Computed values

[GGA-PBEsol] Sr2ZrTiO6 (I4/m): mass per unit volume = 5.370 g/cc, mean nearest-neighbour distance = 2.095 Å, cell parameter a = 5.607 Å, c = 8.072 Å, minimum distance from Ti to any other atom = 1.957 Å